Computed values

* AgBiSe2 [I41/amd, #141]: r²SCAN+rVV10 magnetic moment 0.0 μB per atom
* CsPbF3 [R3m]: r²SCAN+rVV10 magnetic moment 0.0 μB per atom
* CrB-type HfAl: r²SCAN+rVV10 magnetic moment 0.0 μB per atom
* KCo4(PO4)3 [Pnnm, #58]: r²SCAN+U (remark: the magnetic order is undecided) magnetic moment 0.3 μB per atom
* CsBaI3 [Cmcm]: r²SCAN+rVV10 magnetic moment 0.0 μB per atom
* LiBeP [P4/nmm]: r²SCAN+rVV10 magnetic moment 0.0 μB per atom
* SiCl2 [Pnma, #62]: r²SCAN+rVV10 magnetic moment 0.0 μB per atom
* Tl2Pd5Se4S2 [C2/m, #12]: r2SCAN meta-GGA magnetic moment 0.0 μB per atom
* NaPb5 [Cmmm, #65]: r2SCAN meta-GGA magnetic moment 0.0 μB per atom
* Lu2C2IBr [Cm, #8]: r²SCAN+rVV10 magnetic moment 0.0 μB per atom
* Sc2Ru12P7 [P-6]: r2SCAN meta-GGA magnetic moment 0.0 μB per atom
* NiNbTe2 [Pmna, #53]: r²SCAN+rVV10 magnetic moment 0.0 μB per atom
* LiMgGa2 [P4/mmm, #123]: DFT-LDA magnetic moment 0.0 μB per atom
* ScTi3Be2Si4 [Cm]: r2SCAN meta-GGA magnetic moment 0.0 μB per atom
* AcBi2O4Br [P4/mmm]: r2SCAN meta-GGA magnetic moment 0.0 μB per atom
* TlIrCl6 [R-3, #148]: rev-vdW-DF2 magnetic moment 0.0 μB per atom
* BeSn4O2(BO3)2 [P-4, #81]: r2SCAN meta-GGA magnetic moment 0.0 μB per atom
* TiSiS4 [I-4, #82]: r²SCAN+D4 magnetic moment 0.0 μB per atom
* NaTi2N3 [Cmcm]: r2SCAN meta-GGA magnetic moment 0.0 μB per atom
* CaLu2Te4 [P2/m, #10]: r²SCAN+rVV10 magnetic moment 0.0 μB per atom
* Tl3AsO4 [Imm2]: r²SCAN+rVV10 magnetic moment 0.0 μB per atom
* SnNbSe2 [P-6m2, #187]: r2SCAN meta-GGA magnetic moment 0.0 μB per atom
* MgRh2Al [Fm-3m]: DFT (PBEsol) magnetic moment 0.0 μB per atom
* Hg(IO3)2 [P21]: r²SCAN+rVV10 magnetic moment 0.0 μB per atom